Calculated properties

Task: estimate the HSE06 hybrid DFT result for Hg₈Zn₃MnSe₁₂ in No. 1.
Answer: calculated band gap 0.67 eV

Q: What does r²SCAN+rVV10 give for B2 CaHg?
A: The calculated band gap is 0.00 eV.
When it is measured, the band gap is 0 eV (B2 (CsCl type), a metal, no gap).

Q: What does HSE06 hybrid DFT give for double perovskite Sr₂LuNbO₆?
A: The calculated band gap is 4.95 eV.

Task: estimate the DD-RSH-CAM with spin-orbit coupling result for InSbS₄ in No. 82.
Answer: calculated band gap 3.36 eV

Q: What does HSE06 hybrid DFT give for Mg₂HgCdSe₄ in No. 115?
A: The calculated band gap is 1.23 eV.

Task: estimate the DD-r²SCANH with spin-orbit coupling result for PbCuAsO4 in P-1.
Answer: calculated band gap 3.85 eV

Task: estimate the G0W0 with spin-orbit coupling result for Cs₂PtSe₂ in No. 71.
Answer: calculated band gap 2.33 eV

Q: What does DD-RSH-CAM with spin-orbit coupling give for BiIn₂GaS₆ in No. 11?
A: The calculated band gap is 2.64 eV.

Q: What does HSE06 hybrid DFT give for C6H5N3 in Pna21?
A: The calculated band gap is 4.38 eV.

Q: What does HSE06 hybrid DFT give for SrO₂ in No. 62?
A: The calculated band gap is 4.58 eV.

Task: estimate the r2SCAN meta-GGA result for Sc₃GeN in No. 127.
Answer: calculated band gap 0.00 eV

Q: What does r2SCAN meta-GGA give for LiCuTa₂O₆ in No. 146?
A: The calculated band gap is 1.35 eV.